Simulation summary

- Al$_3$Se$_2$S (space group P3m1, #156): r²SCAN+D3(BJ) volume 23.7 Å^3/atom